At the HSE06 ΔSCF on r2SCAN+rVV10 geometries level, a surface Hf atom (bonded to 5 F and 3 O; 2.1 Å below the adsorbate-free surface's top heavy atom; one of 2 alike) beside intact adsorbed TiCl4 on monoclinic HfO2(-111) fluorinated to 18.3 F atoms/nm² (areal coverage of 0.76 per square nanometer) (remark: its lab check passed, but had no case like this; the surface is metastable, as it has a lower form; partly dissociated, with a bond stretched by over 18%; a bond of the surface opens; less sure for a transition metal in a compound) shows a XPS chemical shift of Hf 4f7/2 from the substrate component of 0.49 eV.
At the r2SCAN ΔSCF on r2SCAN+rVV10 geometries level, a surface Ga atom (bonded to 5 O; 1.7 Å below the adsorbate-free surface's top heavy atom) beside reacted HCl (split into Cl (on Ga) and H (on O)) on bare (010) β-Ga2O3 (areal coverage of 0.73 per square nanometer) (remark: its lab check passed, but had no case like this; the surface is metastable, as it has a lower form; other products may be lower) shows a XPS chemical shift of Ga 2p3/2 from the substrate component of 0.08 eV, a ΔBE_initial(Ga 2p3/2) vs. substrate peak of 0.08 eV and a Ga 2p3/2 final-state shift vs. the substrate line of 0.00 eV.
According to rev-vdW-DF2, CH3CH(CH3)OH on the Ru(0001) surface at a p-cymene precoverage of 0.6 molecules nm⁻² (1.59 nm² cell, cymene: p-cymene) has a q_Bader(ads) of -0.01 e, a change in surface work function after adsorption of -0.37 eV and a highest harmonic vibrational frequency of the adsorbate of 3417 1/cm.
At the B3LYP-D4/C-PCM level, the aqueous TS2 of Si-O bond dissociation in Si(CH3)(OH)2-OSiH3 (low-k organosilicate cluster) by H3PO4 (2 further explicit waters, etchant at 1 mol/L, associative path; at this point: Si-O breaks and 3 H transfers) shows an interatomic distance r(Si-O) for the bond to the departing group of 1.931 angstrom and an imaginary frequency (absolute value) of 457 1/cm.
According to HSE06, the C_{O}–Cu_{i} center in alpha-aluminum(III) oxide (charge 0, spin 1/2, about C1 symmetry, nucleus: Cu with 1 C at 1.91 Å, 5 O at 2.04 to 2.10 Å and 2 Al at 2.21 to 2.23 Å, part of the defect and with the most spin) (remark: transition-metal guests' couplings missed their lab check; much of the isotropic part may be the PAW potential's error; the orbital term is left out, and may be large) has a smallest-magnitude principal value of the ⁶³Cu hyperfine tensor of 241 MHz, a middle-magnitude principal ⁶³Cu HFCC of 350 MHz, a principal copper-63 hyperfine component of greatest magnitude of 854 MHz and a core spin-polarization contribution to A_iso(⁶³Cu) of -90.8 MHz.
At the rev-vdW-DF2 level, the reaction (EtCp)* → cyclo[C(CHCH3)CHCHCHCH]* + H* on Co/Si-terminated CoSi2(110) shows a r(C···H) of the scissile bond in the transition structure of 1.54 angstrom, a ν‡ (magnitude of the imaginary frequency, fixed slab) of 728 1/cm, a net charge on the adsorbate at the saddle point (Bader partitioning) of -2.31 e and a ZPE correction to Ea,fwd of -0.12 eV.
At the rev-vdW-DF2 level, an ordered monolayer of the sulfonic acid C4H10O3S (R-SO3H → RSO3* + H*, R = butyl, H* on a surface anion) on bare rutile SnO2(110) (4.66 molecules per nm², 2 per cell) (remark: this kind of calculation missed its lab check; sensitive to the slab's thickness; not every molecule is bonded to the surface) shows a coating thickness t (highest atom of the surface before coating to highest atom of the monolayer, H ignored) of 6.8 angstrom.
At the PBEsol ΔSCF on r2SCAN+rVV10 geometries level, a Cl atom (bonded to W, and to 2 Co of the surface; one of 3 alike) of intact adsorbed WCl5 on bare Co(0001) (coverage 1.19 per nm²) (remark: its lab check passed, but had no case like this) shows a binding energy of the Cl 2p3/2 photoemission line (zero at the Fermi level, calibrated using one measured line) of 199.08 eV.
According to RPBE//rev-vdW-DF2, bond scission in SiH3N(CH3)2* to give N(CH3)2* and SiH3* on the CoSi(100) slab terminated by Co and Si and precovered with silicon at 13.7 atoms/nm² (lateral cell area: 1.17 nm²) has an activation energy (Ea) relative to the adsorbed reactant state of 0.48 eV and a transition-state energy referenced to the vapor-phase reactant of 0.44 eV.
At the rev-vdW-DF2//r2SCAN+rVV10 level, the etch step (*N)ZrF3 + HF(g) → *NH + ZrF4(g) (HF breaking the last Zr-N back bond; once the site has reacted with 2 HF; Zr in place of the reacting Si atom; the site also has a dative bond to *NH2) on β-Si3N4(0001) with 6.0 NH2 and 6.0 NH per nm² (1.50 nm² cell) (remark: r2SCAN+rVV10 missed its lab check on barriers) shows an activation barrier relative to the adsorbed reactants of 1.11 eV.
At the r2SCAN level, ferroelectric orthorhombic ZrO2 (space group Pca21) with 3.12% of the anion sites occupied by Se (stress-free conditions, Zr32O62Se2 computational cell, concerted polarization reversal of the whole cell via the tetragonal state) (remark: not checked against measurements; the tetragonal structure is no minimum here, so the path may pass by others) shows a ΔE(reversed − initial), same dopant site occupancy of 0.0 meV per formula unit and a spontaneous polarization Ps (half the switched charge along c) of 60.3 μC/cm².
According to r2SCAN on r2SCAN+rVV10 geometries, a surface O atom (bonded to 3 Zr, and to Ti of the adsorbate; 0.7 Å below the adsorbate-free surface's top heavy atom) beside intact adsorbed TiCl4 on hydroxylated m-ZrO2(-111) at a bridging OH coverage of 4.5 nm⁻² (areal coverage of 0.75 per square nanometer) (remark: a bond of the surface opens) has a ground-state Bader charge of O of -1.30 e and an atoms-in-molecules (AIM) charge on O with the core vacancy present and its charge counted of -0.83 e.
At the r2SCAN+rVV10 level, an adsorbed Ni monomer on Cu(100) stretched biaxially by 1.5% shows a dTS(ad–Cu), shortest, lowest-barrier hop of 2.27 angstrom, a saddle-point height over the outermost atom of the clean surface, lowest-energy hopping path of 1.75 angstrom, a q_Bader(TS), lowest-barrier hop of 0.07 e and an absolute Hirshfeld spin moment of the adatom at the saddle point of the easiest hop of 1.08 Bohr magnetons.
According to RPBE on rescaled r2SCAN geometries, OsSi (osmium monosilicide) (Pm-3m, no. 221) (remark: not checked against measurements) has a bulk Sharvin conductance per unit area in the [001] direction at 300 K of 0.456 ×10¹⁵ S/m².
According to PBEsol on r2SCAN geometries, the recoil ejection of SiF(OH) from the surface of (0001) surface of α-quartz SiO2, originally bare and siloxane-terminated, then dosed with 3.5 HF per nm² (outward momentum normal to the surface imparted to the entire SiF(OH) moiety, attached via 2 Si–O bonds with its Si lying 2.08 Å beneath the topmost atom, 1.44 nm² simulation cell, 0 K) (remark: not checked against measurements) has a frozen-geometry removal energy E_rem of neutral SiF(OH) of 11.05 eV.
At the binary-encounter-Bethe (BEB) theory on G0W0 levels//ωB97X-D3(BJ) level, gaseous GaCl2(NHtBu) (name: (tert-butylamido)dichlorogallium) (remark: not checked against measurements) shows an electron impact energy at maximum σ_ion of 74 eV.
According to r2SCAN+rVV10//rev-vdW-DF2, CH3 adsorbed on the Mo(110) surface with 2.3 preadsorbed acetylacetonate ligands per nm² (1.75 nm² cell, acac: acetylacetonate) (remark: the same calculation in rev-vdW-DF2 missed its lab check on clean surfaces; the layer has a lower arrangement that the search missed) has an adsorbate binding energy (negative = attractive) of -2.63 eV.
According to HSE06, the C_{S}–Re_{Mo} center in 2H-moly disulfide (2H polytype, at the measured lattice, charge 0, Cs symmetry, local vibrational mode: the 2nd highest of 3) has an ω_harm of 602 1/cm.
At the HSE06 level, a Cl_{Si} center in Si (elemental silicon) (charge 0, spin 1/2, about C1 symmetry, nucleus: Cl with 1 Si at 2.15 Å, part of the defect, 3.02 Å from the atom with the most spin) (remark: may be spin-contaminated) shows a quadrupolar coupling constant CQ of chlorine-35 of -30.9 MHz, an EFG asymmetry parameter η of 0.34, a local spin population from Voronoi analysis of 0.061 electrons, a s-orbital spin population in the atom's PAW sphere of 0.002 electrons, a l = 1 component of the spin population in the atom's PAW sphere of 0.027 electrons and an integrated d spin density inside the atomic PAW sphere of 0.004 electrons.
According to HSE06-D3(BJ)//r2SCAN+rVV10, the reaction Hf* + 4 F* + CH4(g) → Hf vacancy + HfF3(CH3)(g) + HF(g) at a top Hf atom (originally bonded to 6 F) on HfF4(-111) (A = 1.78 nm² per surface cell) (remark: r2SCAN+rVV10 missed its lab check on which materials etch) has an energy change of the overall reaction per etched atom of 4.94 eV.
According to optB88-vdW//rev-vdW-DF2, the reaction CH2CCHNH2* → CH2CCHNH* + H* on Al/Cu-terminated θ-CuAl2(101) (remark: the same calculation in rev-vdW-DF2 missed its lab check) has an activation energy (Ea) relative to the adsorbed reactant state of 0.84 eV and a transition-state energy referenced to the vapor-phase reactant of -1.35 eV.
According to HSE06, aluminum vacancy (V_Al) in the vicinity of the Al2O3/Al0.25Ga0.75N(0001) interface (d = 0.8 Å from interface 1 into Al0.25Ga0.75N, (0001) Ga-face of Al0.25Ga0.75N abutting Al2O3, NN: 3 N + 1 O) (remark: one site in one model; includes a wider rearrangement of the stack; not converged with the cell's size; this method missed its lab check) has a Fermi level position above the Al0.25Ga0.75N VBM where the stable charge state changes between +2 and +1 of 1.71 eV, an energy from the +2/+1 defect transition level up to the Al0.25Ga0.75N CBM of 2.00 eV, a thermodynamic transition level ε(+2/+1) relative to the valence band maximum of amorphous Al2O3 of 1.94 eV, a (+2/+1) charge transition level below the CBM of amorphous Al2O3 of 3.50 eV, a Fermi level position above the Al0.25Ga0.75N VBM where the stable charge state changes between +1 and -1 of 1.84 eV and an energy from the +1/-1 defect transition level up to the Al0.25Ga0.75N CBM of 1.87 eV.
At the r2SCAN with semicore states level, an O atom (bonded to 1 In and 2 Ga at 1.82 to 2.12 Å) in indium gallium oxide (amorphous, 1 In per 5 Ga) (non-defective cell, melt-quench realization 5) (remark: such values missed their lab check; a learned potential made the glass) shows a C_Q(¹⁷O) of 3.54 MHz.
According to HISS, a vacancy of Ca in CaF2 (Fm-3m) (net spin 1 μB at charge -1 and 0 μB at charge -2) (remark: one vibration describes it poorly; such barriers missed their lab check, and real ones can be far lower) has a classical e⁻ capture barrier (CCD curve crossing, q_initial = -1) of 1.12 eV.